DFT results

r2SCAN+rVV10 predicts that initially clean Ir(100) after adsorption of 3.4 Cl atoms per nm² (1.18 nm^2 surface supercell) has a mean Bader charge of added Cl bonded to 2 Ir of -0.38 e and a ⟨d(Cl–Ir)⟩ for added Cl bonded to 2 Ir of 2.382 Å.
HSE06 at r2SCAN's lattice predicts that the complex formed by a C dopant on an O site and a N dopant on an O site in ferroelectric orthorhombic HfO₂ (charge state -1, 4-fold coordinated O site, C1 symmetry) has a C-N bond distance at the defect site of 1.607 Å.
r2SCAN-D4//ωB97X-D3(BJ) gives the entrance-channel complex of the gas-phase W(CH₃O)₂Br₃ + CH₃OH → W(CH₃O)₃Br₂ + HBr protolysis (2S+1 = 2) (remark: not checked against measurements; strong spin-orbit coupling is left out) a relative enthalpy ΔH at 298 K (isolated reactants taken as zero) of -95.0 kJ/mol.
DFT (r2SCAN) predicts that an In atom (neighbours O at 2.11, 2.20, 2.20, 2.26, 2.31 and 2.34 Å; nearest metal Zn at 3.20 Å; 4.17 Å from the defect) at an O vacancy with one H 2.9 Å away (charge 0; as H on metal; the missing O was bonded to 3 In; the metals nearest to the vacant site are In at 2.1 Å, In at 2.5 Å, In at 2.6 Å, Ga at 2.7 Å and Ga at 3.1 Å) in a-In–Ga–Zn–O with cation ratio In:Ga:Zn = 2:1:3 (remark: a learned potential made the glass; the structure isn't a minimum in HSE06; it may ionize in a larger cell; this form is never the stable one in HSE06) has an integrated s spin density within the atom's PAW sphere of 0.005 electrons, a p contribution to the atom's net spin in its projector augmented-wave (PAW) sphere of 0.002 electrons and a spin-up minus spin-down d occupation in the atom's PAW sphere of 0.000 electrons.